{"formula": "diamond cubic Si", "sg": "Fd-3m", "case": "Au on Si's site next to S on Si's site, net spin 2 μB at charge +1 and 1 μB at charge 0", "xc": "DFT (r2SCAN)", "remark": "the spin is unsure; such energies were too low in their lab check", "vertical emission energy for recombination of a conduction band electron with the defect in charge state +1 [eV]": 0.33, "vertical photoionization energy for electron emission from charge state 0 [eV]": 0.58, "Eem for hole capture at q = 0 (vertical, if radiative) [eV]": 0.20, "vertical absorption energy for exciting a valence band electron to the defect at charge +1 [eV]": 0.44}
{"formula": "β-Ga2O3", "sg": "C2/m", "case": "nearest-neighbor Li_Ga–v_O pair, O site: 3-fold Ga coordination, mean distance 1.91 Å, Ga site: 6-fold O coordination, mean distance 2.00 Å, net moment 1 μB (q = -1) and 0 μB (q = -2), metastable geometry for q = -2", "xc": "hybrid DFT (HSE06)", "remark": "one charge is never the lowest (negative U); the host also self-traps holes; such energies were too low in their lab check", "Eem for hole capture at q = -2 (vertical, if radiative) [eV]": 1.65}
{"formula": "w-AlN", "case": "O_i defect, total magnetic moment 1 μB for q = -1 and 0 μB for q = -2, metastable configuration at q = -1", "xc": "hybrid DFT (HSE06)", "remark": "one charge is never the lowest (negative U); such energies were too low in their lab check", "vertical emission energy for recombination of a conduction band electron with the defect in charge state -1 [eV]": 1.61, "vertical photoionization energy for electron emission from charge state -2 [eV]": 4.20, "Eem for hole capture at q = -2 (vertical, if radiative) [eV]": 1.39, "vertical absorption energy for exciting a valence band electron to the defect at charge -1 [eV]": 3.99}
{"formula": "bixbyite In2O3", "sg": "Ia-3", "case": "Br_O defect, total magnetic moment 1 μB for q = +2 and 0 μB for q = +1", "xc": "DD-r²SCAN", "remark": "such values missed their lab check", "vertical emission energy for recombination of a conduction band electron with the defect in charge state +2 [eV]": 1.31}
{"formula": "HfZrO4", "sg": "Pc", "case": "C on O's site, on the O site with 2 Hf + 2 Zr neighbours at a mean 2.19 Å, net spin 0 μB at charge +4 and 1 μB at charge +3, in a metastable form at charge +4", "xc": "DD-r²SCAN", "remark": "it has rearranged away from the named sites; such values missed their lab check", "vertical emission energy for recombination of a conduction band electron with the defect in charge state +4 [eV]": 2.04, "vertical photoionization energy for electron emission from charge state +3 [eV]": 5.09}
{"formula": "alpha-Al2O3", "case": "nearest-neighbor C_O–H_i pair, total magnetic moment 1 μB for q = 0 and 0 μB for q = -1", "xc": "HISS", "remark": "such values missed their lab check", "vertical emission energy for recombination of a conduction band electron with the defect in charge state 0 [eV]": 3.38, "vertical photoionization energy for electron emission from charge state -1 [eV]": 6.75, "Eem for hole capture at q = -1 (vertical, if radiative) [eV]": 2.70, "vertical absorption energy for exciting a valence band electron to the defect at charge 0 [eV]": 6.07}
{"formula": "4H-SiC", "sg": "P63mc", "case": "Fe on Si's site, on the hexagonal site of Si, net spin 4 μB at charge 0 and 5 μB at charge -1", "xc": "hybrid DFT (HSE06)", "remark": "such energies were too low in their lab check", "vertical emission energy for recombination of a conduction band electron with the defect in charge state 0 [eV]": 1.96, "vertical photoionization energy for electron emission from charge state -1 [eV]": 2.53, "Eem for hole capture at q = -1 (vertical, if radiative) [eV]": 0.61, "vertical absorption energy for exciting a valence band electron to the defect at charge 0 [eV]": 1.18}
{"formula": "hexagonal La2O3", "case": "Co_La defect, total magnetic moment 3 μB for q = -1 and 2 μB for q = -2, metastable configuration at q = -1", "xc": "HISS", "remark": "it has rearranged away from the named sites; such values missed their lab check", "vertical emission energy for recombination of a conduction band electron with the defect in charge state -1 [eV]": 0.30, "vertical photoionization energy for electron emission from charge state -2 [eV]": 2.91}